rev-vdW-DF2 run on the reaction H2O* + O* → 2 OH* on Ir(211) precovered with 9.1 O per nm², 1.09 nm² cell (remark: this method missed its lab check on clean surfaces' barriers; the layer has a lower arrangement that the search missed; the layer rearranges into a higher form than its reference, and a lower one may exist; the search may have missed a lower arrangement of the layer) finished: transition-state destabilisation relative to the clean surface, both energies referenced to the gas (positive = less stable) = 1.12 eV
r2SCAN+rVV10//rev-vdW-DF2 run on splitting of an adsorbed H₂ molecule into 2 H adatoms on I-precovered Mo(321), I coverage 6.3 nm⁻², in-plane cell area 1.11 nm² (remark: the same calculation in rev-vdW-DF2 missed its lab check on clean surfaces' barriers; getting through the layer probably has a higher barrier; the saddle is mainly another motion than the bond's breaking; it binds differently on the clean surface; the top lies below the separated reactants or products) finished: transition-state destabilisation relative to the clean surface, both energies referenced to the gas (positive = less stable) = 0.44 eV
optB88-vdW//rev-vdW-DF2 run on reaction CoCp(CO)2* → Co(CO)2* + (Cp)* on Si-terminated CoSi2(111) precovered with 8.1 H per nm², in-plane cell area 1.49 nm² (remark: the same calculation in rev-vdW-DF2 missed its lab check on clean surfaces' barriers; the layer has a lower arrangement that the search missed; DFT didn't follow the whole path; it binds differently on the clean surface; the clean surface's value is doubtful) finished: transition-state destabilisation relative to the clean surface, both energies referenced to the gas (positive = less stable) = -0.30 eV
optB88-vdW//rev-vdW-DF2 run on dissociation of TiBr₄* into TiBr₃* and Br* on the Si-terminated C54 TiSi₂(111) surface precovered with 17.6 H atoms/nm², in-plane cell area 1.36 nm² (remark: the same calculation in rev-vdW-DF2 missed its lab check on clean surfaces' barriers; the layer has a lower arrangement that the search missed; the surface itself rearranges; the search may have missed a lower arrangement of the layer; may include a further rebuilding of the surface; it binds differently on the clean surface) finished: transition-state destabilisation relative to the clean surface, both energies referenced to the gas (positive = less stable) = 0.97 eV
rev-vdW-DF2 run on elementary step SiH₃N(CH₃)₂* → SiH₂N(CH₃)₂* + H* on TaSi₂(10-12) (Si termination) with CH₃ pre-adsorbed at 7.9 per nm², in-plane cell area 1.53 nm² (remark: this method missed its lab check on clean surfaces' barriers; the layer has a lower arrangement that the search missed; the surface itself rearranges; it binds differently on the clean surface) finished: transition-state destabilisation relative to the clean surface, both energies referenced to the gas (positive = less stable) = 1.91 eV
RPBE//rev-vdW-DF2 run on the reaction AlH(CH3)2* → Al(CH3)2* + H* on Al/Sc-terminated Al3Sc(111) precovered with 2.5 acac per nm², 2.03 nm² cell, acac: acetylacetonate (remark: the layer rearranges into a higher form than its reference, and a lower one may exist; the clean surface was searched harder than the layer; it binds differently on the clean surface; the clean surface's cell may differ in width; the top lies below the separated reactants or products) finished: transition-state destabilisation relative to the clean surface, both energies referenced to the gas (positive = less stable) = -0.14 eV
optB88-vdW//rev-vdW-DF2 run on dissociation of adsorbed WOF₄ into adsorbed WF₄ and O on I-covered, Si-terminated tetragonal WSi₂(112) (5.6 I nm⁻²), in-plane cell area 1.24 nm² (remark: the same calculation in rev-vdW-DF2 missed its lab check on clean surfaces' barriers; the layer has a lower arrangement that the search missed; the surface itself rearranges; the layer rearranges into a higher form than its reference, and a lower one may exist; may include a further rebuilding of the surface; DFT didn't follow the whole path; it binds differently on the clean surface; the clean surface's value is doubtful) finished: transition-state destabilisation relative to the clean surface, both energies referenced to the gas (positive = less stable) = 1.26 eV
rev-vdW-DF2 run on reaction Rh(hfac)(CO)2* → Rh(hfac)(CO)* + CO* on Rh(211) precovered with 5.6 NH per nm², 1.78 nm² cell, hfac: hexafluoroacetylacetonate (remark: this method missed its lab check on clean surfaces' barriers; it binds differently on the clean surface) finished: transition-state destabilisation relative to the clean surface, both energies referenced to the gas (positive = less stable) = 1.28 eV